Compound; Method; Remark; Adatom adsorption energy at the lower step edge, referenced to the isolated atom (negative if bound) [eV]
isolated Mn(ads) at step B (triangular microfacet) of Os(0001); DFT (PBEsol); the same calculation in r2SCAN+rVV10 missed its lab check on metal adatoms; -4.681
isolated Mo(ads) at step B (triangular microfacet) of Pd(111); RPBE; "the same calculation in r2SCAN+rVV10 missed its lab check on metal adatoms; the adatom is metastable, as it's lower once it enters or rearranges the surface; functionals disagree on its spin; the slab's magnetism may be an artefact"; -4.450
a single Rh adatom at an A step (with a square microfacet) of Re(0001); RPBE; the same calculation in r2SCAN+rVV10 missed its lab check on metal adatoms; -6.043
isolated Sn(ads) at step B (triangular microfacet) of Rh(111); RPBE; the same calculation in r2SCAN+rVV10 missed its lab check on metal adatoms; -4.705
isolated Ni(ads) at step B (triangular microfacet) of Au(111); DFT (PBEsol); "the same calculation in r2SCAN+rVV10 missed its lab check on metal adatoms; the adatom is metastable, as it's lower once it enters or rearranges the surface"; -4.270
a single Al adatom at a B step (with a triangular microfacet), with Ge in every second site of its edge, of Al(111); r2SCAN+rVV10; "this method missed its lab check on metal adatoms; the adatom is metastable, as it's lower once it enters or rearranges the surface; the added element's arrangement is assumed"; -3.363
single Pt adatom at a step running parallel to the close-packed rows of Pt(100); r2SCAN+rVV10; "this method missed its lab check on metal adatoms; the program warned about an electronic state"; -5.746
isolated Fe(ads) at step B (triangular microfacet) of Ir(111); r2SCAN+rVV10; "this method missed its lab check on metal adatoms; the program warned about an electronic state"; -5.408
W monomer at a close-packed step on V(110); r2SCAN+rVV10; "this method missed its lab check on metal adatoms; the adatom is metastable, as it's lower once it enters or rearranges the surface"; -7.023
isolated Ti adatom at the A step of stepped Ag(111) (square microfacet); DFT (PBEsol); "the same calculation in r2SCAN+rVV10 missed its lab check on metal adatoms; the adatom is metastable, as it's lower once it enters or rearranges the surface"; -4.009
Cr monomer at a close-packed step on W(110); DFT (PBEsol); "the same calculation in r2SCAN+rVV10 missed its lab check on metal adatoms; functionals disagree on its spin"; -4.261
isolated Ta adatom at the A step of stepped Zr(0001) (square microfacet); DFT (PBEsol); "the same calculation in r2SCAN+rVV10 missed its lab check on metal adatoms; the adatom is metastable, as it's lower once it enters or rearranges the surface"; -7.605